K₆Yb₃P₅S₂₀ [#15]; PBE+D3; magnetization M 0.09 μB/atom
chalcopyrite copper aluminum disulfide; vdW-DF2; isotropic shear modulus 33.1 GPa; polycrystalline Young's modulus E 85.0 GPa; effective isotropic Poisson ratio 0.284; elastic stiffness coefficient c11 91.9 GPa; elastic stiffness coefficient c12 49.4 GPa; elastic stiffness coefficient c13 53.1 GPa